| Compound | Symmetry | System | Method | Result |
|---|---|---|---|---|
| tetragonal MgW₂O₆ | P4₂/mnm | - | r2SCAN | incompressibility 209 GPa |
| orthorhombic Rb₂Mg₃SiAs₄ | C222 | - | HSE06 | calculated minimum direct band gap 1.92 eV |
| TlBa2NbO6 | Fm-3m | - | r2SCAN | net spin moment 0.00 Bohr magnetons per atom |
| Cr3O8 | P-1 | - | HSE06 | E_f -1.43 eV atom⁻¹ |
| tetragonal BaCaNH | P4/nmm | - | HSE06 | calculated band gap 2.35 eV |
| LaWN3 | Pna21 | gap: G0W0, wavelength: 589, thickness: 500 | r2SCAN | calculated Kane energy at the minimum direct band gap 0.00 eV |
| orthorhombic UNpOsB₆ | Pbam | - | r2SCAN | calculated density 12.57 g/cm³; E_coh per atom 6.68 eV atom⁻¹; electronic density of states at the Fermi level N(EF) 0.402 per eV per atom |
| NH4HPI3 | P-1 | - | PBE+D3 | calculated density 3.53 g/cm³ |
| tetragonal La₅Mn₄Si₄H₆ | I4/mmm | transition: Néel | r²SCAN disordered spins, mean field | Néel temperature in the mean-field approximation from disordered local moments 1119 K |
| monoclinic Rb₂BaCaBr₆ | P2₁/c | - | r²SCAN+rVV10 | net spin moment 0.00 Bohr magnetons per atom |
| tetragonal RbBF₄ (rubidium fluoroborate) | I4̄ | - | r²SCAN, harmonic | lowest zone-center optical phonon frequency from r2SCAN (imaginary modes shown as negative) 72 cm⁻¹; highest Γ-point phonon frequency without LO-TO splitting (r2SCAN) 1050 cm⁻¹; r2SCAN minimum phonon frequency ω_min over cell-doubling modes (< 0 if imaginary) 7 cm⁻¹; r2SCAN imaginary soft-mode frequency (most negative value, 0 if none) 0 cm⁻¹; maximum phonon wavenumber at the r2SCAN level 1144 cm⁻¹; average phonon frequency ⟨ω⟩ calculated with r2SCAN 391 cm⁻¹ |
| tetragonal RbCaIn₂P₃ | P4₂/mmc | - | r2SCAN | net spin moment 0.00 Bohr magnetons per atom |
| monoclinic Ni₅CuB₄ | C2/m | - | PBE | net spin moment 0.00 Bohr magnetons per atom |
| orthorhombic Cr₂O₃F | Pmn2₁ | - | r²SCAN+U | calculated density 4.74 g/cm³; electronic density of states at the Fermi level N(EF) 0.187 per eV per atom |
| cubic PtSiS | P2₁3 | - | r2SCAN | E_f -0.79 eV atom⁻¹ |
| monoclinic Ga₂HfO₄ | P2/m | - | PBEsol, Reuss's bound at 300 K | Reuss lower bound on the bulk modulus at room temperature from GGA-PBEsol 111 GPa |
| trigonal Zr₃PdPt₂Sn₃ | P3m1 | - | PBE | E_f -0.94 eV atom⁻¹ |
| orthorhombic NbCrAs | Pnma | - | PBE | shear modulus 89 GPa; tensile modulus 230 GPa |
| hexagonal Hg₃AsS₄Cl | P6₃mc | - | PBE | average volume per atom 27.4 Å^3/atom |
| Ni3MnO4 | Pm-3m | - | r²SCAN+U fit to orders | width of the magnon spectrum from mapping the energies of magnetic orders onto a spin model 111 meV; Curie–Weiss temperature ΘCW from exchange parameters fitted to magnetic orderings -237 K; mean-field Néel temperature T_N from energy mapping 406 K |
| Li2Hf3O7 | P21/m | - | HSE06 | calculated minimum direct band gap 6.03 eV; calculated band gap including spin-orbit coupling 6.03 eV; calculated density 7.04 g/cm³; E_hull (compound itself excluded from the hull) 127 meV per atom |
| tetragonal KCa₂Fe₄As₄F₂ | I4/mmm | - | r2SCAN | highest magnetic moment on any atom 2.88 μ_B; μ_0M_s 0.00 T; abs(P(EF)) 0.0 %; lowest energy among non-FM spin configurations, referenced to FM -290 meV per magnetic atom |
| KSr2ScSe4 | Cmmm | - | HSE06 | calculated band gap 2.61 eV |
| orthorhombic KNaZnSn | Pmmn | - | r²SCAN+rVV10 | average volume per atom 30.4 Å^3/atom |